First-principles data

Calculations on W/Rh(111) (single W adatom, 0.25 ML O) with r2SCAN+rVV10 (remark: not checked against measurements; the adatom is metastable, as it's lower once it enters or rearranges the surface; it may sink or react before it hops; the slab's magnetism may be an artefact; the added element's arrangement is assumed) yield an Ea for hopping along the fast-diffusion direction of 0.192 eV.